{"formula": "Ge(110) surface with all other sites capped by H", "case": "gain peak (mostly the Ge-H stretch of GeH bonded to two Ge) in the infrared difference spectrum (after less before, reacting groups only, field normal to the surface, 20 cm-1 line width) of the step GeH3* → GeH* + H2(g) (at two bonded surface atoms (Ge-GeH3 and Ge-H)), supercell cross-section 1.4 nm²", "xc": "r2SCAN+rVV10", "remark": "the product may have lower forms", "vibrational frequency in the harmonic approximation [1/cm]": 1912}